Fe3Co2Ni (P4/mmm, tetragonal), +5.4% shear strain between [100] and [001]; MACE-MPA-0 (machine-learned potential); strain energy: 14.12 meV per atom; shear stress: 7.142 GPa
CsK3Cl4 (Pm-3m, cubic), +1.6% biaxial strain in the (001) plane; PBE+D3 (remark: doubtful); strain energy: 3.091 meV per atom; mean biaxial stress (tension positive): 0.944 GPa